DFT results

At the HSE06-D3(BJ) on r2SCAN+rVV10 geometries level, monolayer GaSe on a polar monolayer of CuBiP2Se6 (√3×√3 on 1×1 cells, rotated by 30°, the polar layer strained to fit, the polar layer's dipole towards GaSe, which lies on its side with the Cu) (remark: not checked against measurements) shows an out-of-plane electrostatic potential difference Δφ, vacuum above minus below of 0.253 V.